We ran HSE on matlockite (lead chlorofluoride) [P4/nmm] and found that its ΔEf is -1.85 eV/atom. Experiment gives PbClF (P4/nmm) a formation enthalpy of -534.7 kJ/mol (298 K).

When Tl2Ba2O3 [I2_13] is calculated with r²SCAN, the bulk modulus B is 52 GPa, the rigidity modulus is 30 GPa and the Young's modulus is 75 GPa.

When PtGa4 [P4/mmm] is calculated with r²SCAN, the D_calc is 8.27 g/cm³ and the density of states at the Fermi level is 0.313 per eV per atom.

When LiMgIr2 [Imm2] is calculated with r²SCAN, the V/N is 14.0 Å³ per atom.

We ran rev-vdW-DF2 on SbIF2 [Cm] and found that its D_calc is 4.63 g/cm³ and its energy relative to competing phases is 80 meV atom⁻¹.

We ran HSE on Cs2PoSeS [Cc] and found that its calculated Eg is 1.47 eV.

We ran r²SCAN on BaPdAl [P213] and found that its ΔEf is -0.64 eV/atom.

When CuHgSI [Pna2_1] is calculated with r²SCAN, the electron effective mass m* is 0.25 m0.

When K3ICl4 [P-3m1] is calculated with r²SCAN, the net magnetic moment μ is 0.00 μB per atom.

When RbNbSeS2 [Cc] is calculated with r2SCAN+rVV10, the ΔEf is -1.23 eV/atom.

When Cs3AuTe2 [C2/c] is calculated with r2SCAN+rVV10, the D_calc is 5.04 g/cm³ and the cohesive energy is 2.88 eV/atom.

When Ti7C [P-3m1] is calculated with r²SCAN, the V/N is 15.9 Å³ per atom.